HSE06 gives cubic PtNi$_{3}$Al$_{4}$ (Im$\bar{3}$m) an energy of formation of -0.80 eV per atom.
PBEsol predicts that orthorhombic V$_{2}$Ni (Fmmm) ((010) biaxial strain, ε$_{∥}$ = +2%, ε$_{⊥}$ = 0) has a lowest optical phonon at the zone centre (negative if imaginary) of 135.3 cm⁻¹.
EAM (force field) predicts that monoclinic Ag$_{3}$PdNi (P2/m) (at 16 GPa) has a lowest optical phonon at the zone centre (negative if imaginary) of 56.84 cm⁻¹.
HSE06 gives orthorhombic TiIrPtAu (Pmmm) a theoretical band gap of 0.00 eV.